Task: estimate the B3LYP-D4/C-PCM result for the transition state in the aqueous cleavage of the Hf-O bond of Hf(OH)3-OHf(OH)3 (a cluster model of HfO2) by OH⁻ (2 further explicit waters, etchant at 1 mol/L, hydrolysis; at this point: Hf-O breaks).
Answer: r(Hf–O_leaving) 3.287 Å and imaginary-mode frequency νi (magnitude) 87 cm-1

Q: What does r2SCAN+rVV10 give for HfO2 (polar orthorhombic, Pca2_1) co-doped with Y on 3.12% and Gd on 3.12% of cation sites, with charge-compensating vacancies on 1.56% of the O sublattice (zero stress, single Hf30YGdO63 SQS, single domain, axis 1 ∥ long axis, axis 3 ∥ P (fluorite reference))?
A: The electronic (clamped-ion) part of the piezoelectric coefficient e33 is 0.58 C/m², the ion-relaxation contribution to e33 is -1.98 C/m² and the clamped-ion elastic stiffness C33 is 442 GPa.

Task: estimate the optB88-vdW//rev-vdW-DF2 result for the reaction CNH* → NH* + C* on Al-terminated Al3Ti(110) (remark: the same calculation in rev-vdW-DF2 missed its lab check).
Answer: activation barrier relative to the adsorbed reactant 0.46 eV

Task: estimate the CCSD(T)//ωB97X-D3(BJ) result for the gas-phase dissociative electron attachment e⁻ + ZnEt(SMe) → Zn(SMe)⁻ + C2H5 (remark: not checked against measurements).
Answer: 0 K thermochemical threshold energy 1.26 eV

Task: estimate the HSE06 on r2SCAN+rVV10 geometries result for La-substituted Al0.67Sc0.33N in the layered hexagonal phase, kept flat, with La at 8.33% cation-site occupancy (epitaxial constraint: wurtzite-phase (0001), biaxial strain +1%, single quasirandom configuration, Al28Sc16La4N48) (remark: not checked against measurements).
Answer: ΔEv (Ev minus that of the wurtzite film, anion-referenced) 0.82 eV and conduction-band edge referenced to that of the wurtzite film, with anion-site alignment -0.79 eV

Q: What does RPBE//r2SCAN+rVV10 give for the etch step Cl2(g) → Cl (on a further Si) + Cl (on its neighbour Si), with the surface's Si-Si and Si-Si and Si-H parted (the first reaction of Cl2 near the Si-Si back bond of (*Si)3SiH) on (111) surface of silicon with one H atop every top-layer Si atom (1.15 nm² surface cell) (remark: r2SCAN+rVV10 missed its lab check on barriers; another bond may react more easily)?
A: The barrier height measured from the adsorbed state is 0.62 eV, the transition state energy with respect to the separated reactants is 0.76 eV, the activation barrier in the reverse direction is 1.16 eV and the effective barrier, defined as the largest rise from any state to a later state is 0.76 eV.

Task: estimate the r²SCAN result for Al in Fm-3m (under uniaxial tension along [100], all other stress components relaxed) (remark: not checked against measurements; approximate; only a few wavevectors were tested).
Answer: ideal strength (true stress, limited by phonon instability) 12.3 GPa and nominal tensile strain at the onset of instability 17.6 %

Q: What does r2SCAN+rVV10 give for the reaction Si-O + HF → Si-F + H-O of one molecule with one Si-O bond in Si27C18O45H54 supercell representing low-k OSG (SiCOH) with 2 terminal methyls per 3 Si (site-averaged over 3 representative bonds) (remark: barely checked against measurements; the glass is a bond-switching model; probably about 0.2 eV too low, to judge by coupled cluster on molecules)?
A: The transition state energy ETS (referenced to the free gas and pristine glass) is 0.89 eV and the activation energy relative to the molecule's lowest-energy state next to the bond is 1.11 eV.

Q: What does r2SCAN + T-matrix and Boltzmann transport give for Ag substituting for C (Ag_{C}) in beta-SiC (q = +3, n_def = 1 × 10²⁰ cm⁻³, no scattering by free carriers) (remark: this method missed its lab check on dopants that give free carriers; the defect's scattering is probably a little low)?
A: The mode-averaged phonon-defect scattering rate at ν = 2 THz is 270 ns⁻¹, the mode-averaged phonon-defect scattering rate at ν = 3 THz is 13 ns⁻¹, the mode-averaged phonon-defect scattering rate at ν = 4 THz is 12 ns⁻¹, the mode-averaged phonon-defect scattering rate at ν = 6 THz is 34 ns⁻¹, the mode-averaged phonon-defect scattering rate at ν = 8 THz is 120 ns⁻¹ and the mode-averaged phonon-defect scattering rate at ν = 12 THz is 140 ns⁻¹.

Q: What does RPBE give for Re substituting for Mo at the Σ5 (310)[001] symmetric tilt grain boundary in bcc Mo (0 K tensile test normal to the grain boundary with no lateral cell relaxation, one Re atom for every 0.31 nm² of boundary, 52-site bicrystal model measuring 5.2 Å in its narrowest direction with a boundary every 13 Å) (remark: not checked against measurements; too small to tell from the scatter between runs)?
A: The relative change in ideal tensile strength, (σ_max − σ_max(clean GB))/σ_max(clean GB) is -7.2 %.

Task: estimate the r²SCAN result for an O vacancy with added F near the interface of La-doped HfO2/SiO2 on Si(001) (0.2 Å into the amorphous HfO2 from interface 2, the first interface of SiO2 with HfO2) (remark: one site in one model; includes a wider rearrangement of the stack; a lower structure may be missing; not checked against measurements).
Answer: binding energy (positive if bound) relative to interstitial F 4.0 Å into the amorphous HfO2 (Fermi level at the VBM of Si) 0.48 eV, binding energy (positive if bound) relative to interstitial F 4.0 Å into the amorphous HfO2 (Fermi level at mid-gap of Si) 0.48 eV and binding energy (positive if bound) relative to interstitial F 4.0 Å into the amorphous HfO2 (Fermi level at the CBM of Si) 0.48 eV

Q: What does r2SCAN+rVV10 give for Y-substituted Al0.75Sc0.25N in the layered hexagonal phase, kept flat, with Y at 16.7% cation-site occupancy (epitaxial constraint: wurtzite-phase (0001), biaxial strain +2%, single quasirandom configuration, Al28Sc12Y8N48)?
A: The ECN of N is 3.8 and the mean bond length at N sites is 1.988 Å.